DFT results

Crystal, Symmetry, Functional, Result
SrAgSn, No. 62, DFT (r2SCAN), density of states at the Fermi energy including spin-orbit interaction 0.54 per eV per atom
W2MoCoB3, No. 63, DFT (r2SCAN), density of states at the Fermi energy including spin-orbit interaction 0.41 per eV per atom
Hf2Ti4C3S3, No. 15, DFT (r2SCAN), density of states at the Fermi energy including spin-orbit interaction 0.22 per eV per atom; E_coh (SOC) 6.62 eV atom⁻¹
La3CBi, No. 62, r²SCAN+rVV10, density of states at the Fermi energy including spin-orbit interaction 0.36 per eV per atom